First-principles data

| compound | space group | system | functional | remark | result |
|---|---|---|---|---|---|
| P-AlTi3C | - | (1 0 0) face | RPBE | - | RPBE adsorption energy of H -0.71 eV |
| Sn3Pd12Hf | P4/mmm | (0 0 1) face | RPBE | - | RPBE adsorption energy of H -0.29 eV; RPBE adsorption energy of S -1.50 eV; RPBE adsorption energy difference E_ads(H) − E_ads(S) 1.22 eV |
| BaCaAg2 | Pmma | (001) surface | RPBE | - | RPBE adsorption energy of H -0.176 eV; E_ads of CO (RPBE) -0.55 eV; RPBE adsorption energy of H relative to that of CO 0.37 eV |
| Pt6Ca2B | Fm-3m | (1 1 1) face | RPBE | - | RPBE adsorption energy of H -0.646 eV; E_ads of CO (RPBE) -1.64 eV; RPBE adsorption energy of H relative to that of CO 0.99 eV |
| Hf6N | P-31m | (2-1-11) face | RPBE | - | RPBE adsorption energy of H -1.065 eV |
| CuLa3GeS7 | P63 | (10-10) face | RPBE | - | RPBE adsorption energy of H 0.43 eV |
| tetragonal LaVO4 | I41/amd | (100) surface | RPBE | - | RPBE adsorption energy of H 0.60 eV |
| La5Ru19P12 | P-62m | (10-10) surface | RPBE | - | RPBE adsorption energy of H -0.776 eV |
| ordered In0.5Ga0.5Bi | I-42d | - | RPBE | relaxed again to a volume 11% larger than its try's | RPBE adsorption energy of H 0.68 eV; E_ads of OH (RPBE) 0.37 eV; RPBE adsorption energy of H relative to that of OH 0.31 eV |
| Mg5Pd6Bi | Cmmm | (010) surface | RPBE | - | RPBE adsorption energy of H -0.26 eV |
| Li2TeO4 (lithium tellurate) | P4122 | (1 0 0) face | RPBE | relaxed again to a volume 9% larger than its try's | RPBE adsorption energy of H -0.40 eV |
| CdAg2SiTe4 | I-4 | (1 1 0) face | RPBE | relaxed again to a volume 13% larger than its try's | RPBE adsorption energy of H 0.44 eV |
| MnW3B4 | Pmm2 | (1 1 1) face, slab: large | RPBE | - | RPBE adsorption energy of H -0.293 eV |
| ThSi (thorium monosilicide) | Pnma | - | RPBE | −0.25 eV on another face | RPBE adsorption energy of H -0.45 eV |
| V6NiGe | Pm-3 | (100) surface | RPBE | - | RPBE adsorption energy of H -0.76 eV |
| Al3SeS3 | I-43m | (1 0 0) face | RPBE | - | RPBE adsorption energy of H 0.03 eV; E_ads of OH (RPBE) -0.80 eV; RPBE adsorption energy of H relative to that of OH 0.83 eV |